Simulation summary

crystal	symmetry	theory	result
C2GaInMn4	P-6m2	r2SCAN	number of electrons in occupied 3d states per Mn atom 5.6; barycentre of the filled part of the Mn 3d band referenced to the Fermi energy -3.00 eV; number of electrons in occupied 5s states per In atom 1.1; barycentre of the filled part of the In 5s band referenced to the Fermi energy -6.57 eV; number of electrons in occupied 5p states per In atom 2.4; barycentre of the filled part of the In 5p band referenced to the Fermi energy -4.24 eV
Cl8Ga3Rb	C2/m	r²SCAN+rVV10	number of electrons in occupied 4p states per Rb atom 6.0; centroid of the occupied Rb 4p PDOS (E_VBM = 0) -9.10 eV; number of electrons in occupied 4s states per Ga atom 1.2; centroid of the occupied Ga 4s PDOS (E_VBM = 0) -4.55 eV; number of electrons in occupied 4p states per Ga atom 1.2; number of electrons in occupied 3p states per Cl atom 5.4
C22H16F6O2S2	P-1	r²SCAN+rVV10	number of electrons in occupied 3p states per S atom 3.9; centroid of the occupied S 3p PDOS (E_VBM = 0) -3.34 eV; number of electrons in occupied 2p states per F atom 5.0; centroid of the occupied F 2p PDOS (E_VBM = 0) -7.04 eV
AlAu6Ba2Si	Immm	r2SCAN	number of electrons in occupied 5p states per Ba atom 6.0; barycentre of the filled part of the Ba 5p band referenced to the Fermi energy -14.16 eV; number of electrons in occupied 5d states per Au atom 9.7; barycentre of the filled part of the Au 5d band referenced to the Fermi energy -4.77 eV; number of electrons in occupied 3p states per Al atom 2.9; barycentre of the filled part of the Al 3p band referenced to the Fermi energy -3.26 eV
GeS4Sr2	Pnma	r²SCAN+rVV10	number of electrons in occupied 4s states per Ge atom 1.2; centroid of the occupied Ge 4s PDOS (E_VBM = 0) -9.45 eV; number of electrons in occupied 4p states per Ge atom 2.2; number of electrons in occupied 3p states per S atom 5.0; centroid of the occupied S 3p PDOS (E_VBM = 0) -1.34 eV
BaO6Si2Sn	Cmcm	r2SCAN	number of electrons in occupied 3p states per Si atom 0.9; centroid of the occupied Si 3p PDOS (E_VBM = 0) -5.62 eV; number of electrons in occupied 2p states per O atom 5.2; centroid of the occupied O 2p PDOS (E_VBM = 0) -3.69 eV
C13H9IN2O6	P-1	r²SCAN+rVV10	number of electrons in occupied 2p states per N atom 2.6; centroid of the occupied N 2p PDOS (E_VBM = 0) -7.00 eV; number of electrons in occupied 5p states per I atom 4.8; centroid of the occupied I 5p PDOS (E_VBM = 0) -1.27 eV
CoTa3(PO4)6	P1	r²SCAN+U	number of electrons in occupied 3d states per Co atom 6.7; centroid of the occupied Co 3d PDOS (E_VBM = 0) -4.60 eV; number of electrons in occupied 5d states per Ta atom 2.3; centroid of the occupied Ta 5d PDOS (E_VBM = 0) -4.78 eV; number of electrons in occupied 3p states per P atom 1.0; centroid of the occupied P 3p PDOS (E_VBM = 0) -5.25 eV
Ac2GeMgO6	P4/mmm	r2SCAN	number of electrons in occupied 4p states per Ge atom 0.9; centroid of the occupied Ge 4p PDOS (E_VBM = 0) -4.60 eV; number of electrons in occupied 2p states per O atom 4.9; centroid of the occupied O 2p PDOS (E_VBM = 0) -2.06 eV
Cr3KO8	C2/m	r²SCAN+U	number of electrons in occupied 3p states per K atom 6.0; centroid of the occupied K 3p PDOS (E_VBM = 0) -11.42 eV; number of electrons in occupied 3d states per Cr atom 3.9; centroid of the occupied Cr 3d PDOS (E_VBM = 0) -3.82 eV; number of electrons in occupied 2p states per O atom 4.7; centroid of the occupied O 2p PDOS (E_VBM = 0) -2.98 eV
ordered Ag3In0.8Al0.2	P4/mmm	r2SCAN	number of electrons in occupied 4d states per Ag atom 9.8; barycentre of the filled part of the Ag 4d band referenced to the Fermi energy -5.15 eV; number of electrons in occupied 5s states per In atom 1.4; barycentre of the filled part of the In 5s band referenced to the Fermi energy -5.99 eV; number of electrons in occupied 5p states per In atom 2.6; barycentre of the filled part of the In 5p band referenced to the Fermi energy -3.38 eV
Sn2GeTe3	P-3m1	r²SCAN+rVV10	number of electrons in occupied 5s states per Te atom 1.8; centroid of the occupied Te 5s PDOS (E_VBM = 0) -11.89 eV; number of electrons in occupied 5p states per Te atom 4.2; centroid of the occupied Te 5p PDOS (E_VBM = 0) -3.46 eV
AlGeRu2	Fm-3m	r2SCAN	number of electrons in occupied 4d states per Ru atom 7.6; barycentre of the filled part of the Ru 4d band referenced to the Fermi energy -2.38 eV; number of electrons in occupied 3p states per Al atom 1.9; barycentre of the filled part of the Al 3p band referenced to the Fermi energy -4.29 eV; number of electrons in occupied 4s states per Ge atom 1.1; barycentre of the filled part of the Ge 4s band referenced to the Fermi energy -10.04 eV
Ca5In2Sn	I4/mcm	r2SCAN	number of electrons in occupied 5s states per In atom 1.5; barycentre of the filled part of the In 5s band referenced to the Fermi energy -5.35 eV; number of electrons in occupied 5p states per In atom 3.3; barycentre of the filled part of the In 5p band referenced to the Fermi energy -1.28 eV; number of electrons in occupied 5s states per Sn atom 1.7; barycentre of the filled part of the Sn 5s band referenced to the Fermi energy -6.95 eV
Fr2GdI6K	Fm-3m	r²SCAN+rVV10	number of electrons in occupied 3p states per K atom 6.0; centroid of the occupied K 3p PDOS (E_VBM = 0) -12.55 eV; number of electrons in occupied 5d states per Gd atom 1.8; number of electrons in occupied 4f states per Gd atom 7.1; centroid of the occupied Gd 4f PDOS (E_VBM = 0) -4.27 eV; number of electrons in occupied 5p states per I atom 5.5
zircosulfate (Zr(SO4)2·4H2O)	-	r²SCAN+rVV10	number of electrons in occupied 2p states per O atom 4.9; centroid of the occupied O 2p PDOS (E_VBM = 0) -3.25 eV
AgZn8	C2/m	r2SCAN	number of electrons in occupied 4d states per Ag atom 9.8; barycentre of the filled part of the Ag 4d band referenced to the Fermi energy -5.96 eV; number of electrons in occupied 3d states per Zn atom 10; barycentre of the filled part of the Zn 3d band referenced to the Fermi energy -8.17 eV
Pd2Te3	R-3m	r²SCAN+rVV10	number of electrons in occupied 4d states per Pd atom 9.2; barycentre of the filled part of the Pd 4d band referenced to the Fermi energy -3.30 eV; number of electrons in occupied 5s states per Te atom 1.9; barycentre of the filled part of the Te 5s band referenced to the Fermi energy -11.60 eV; number of electrons in occupied 5p states per Te atom 4.1; barycentre of the filled part of the Te 5p band referenced to the Fermi energy -3.46 eV
BBi6Ti10	P-31m	r2SCAN	number of electrons in occupied 3d states per Ti atom 3.0; barycentre of the filled part of the Ti 3d band referenced to the Fermi energy -1.63 eV; number of electrons in occupied 2p states per B atom 2.7; barycentre of the filled part of the B 2p band referenced to the Fermi energy -2.62 eV; number of electrons in occupied 6s states per Bi atom 1.6; barycentre of the filled part of the Bi 6s band referenced to the Fermi energy -12.10 eV
SnSr5Te6	C2/m	r²SCAN+rVV10	number of electrons in occupied 5s states per Sn atom 1.9; centroid of the occupied Sn 5s PDOS (E_VBM = 0) -5.20 eV; number of electrons in occupied 5p states per Sn atom 1.8; number of electrons in occupied 5s states per Te atom 1.8; centroid of the occupied Te 5s PDOS (E_VBM = 0) -9.94 eV; number of electrons in occupied 5p states per Te atom 5.2
InZrTe2	P-3m1	r²SCAN+rVV10	number of electrons in occupied 5s states per In atom 1.8; barycentre of the filled part of the In 5s band referenced to the Fermi energy -4.23 eV; number of electrons in occupied 5p states per In atom 1.2; number of electrons in occupied 4d states per Zr atom 3.0; barycentre of the filled part of the Zr 4d band referenced to the Fermi energy -2.80 eV; number of electrons in occupied 5s states per Te atom 1.7
LaSeSrTe	R3m	r²SCAN+rVV10	number of electrons in occupied 5d states per La atom 2.2; number of electrons in occupied 4f states per La atom 0.2; barycentre of the filled part of the La 4f band referenced to the Fermi energy -2.60 eV; number of electrons in occupied 5s states per Te atom 1.7; barycentre of the filled part of the Te 5s band referenced to the Fermi energy -12.09 eV; number of electrons in occupied 5p states per Te atom 4.8
AlGeTi6	P-6m2	r2SCAN	number of electrons in occupied 3d states per Ti atom 3.0; barycentre of the filled part of the Ti 3d band referenced to the Fermi energy -1.43 eV; number of electrons in occupied 3p states per Al atom 2.7; barycentre of the filled part of the Al 3p band referenced to the Fermi energy -2.54 eV; number of electrons in occupied 4s states per Ge atom 1.4; barycentre of the filled part of the Ge 4s band referenced to the Fermi energy -9.42 eV
Ag2Al2In	P4/mbm	r2SCAN	number of electrons in occupied 4d states per Ag atom 9.7; barycentre of the filled part of the Ag 4d band referenced to the Fermi energy -5.75 eV; number of electrons in occupied 5s states per In atom 1.3; barycentre of the filled part of the In 5s band referenced to the Fermi energy -4.94 eV; number of electrons in occupied 5p states per In atom 1.9; barycentre of the filled part of the In 5p band referenced to the Fermi energy -3.83 eV